Task: estimate the DFT-LDA result for TiZnAu (I4mm) (remark: doubtful: it includes the strain energy of another functional's geometry).
Answer: E_form -0.3 eV atom⁻¹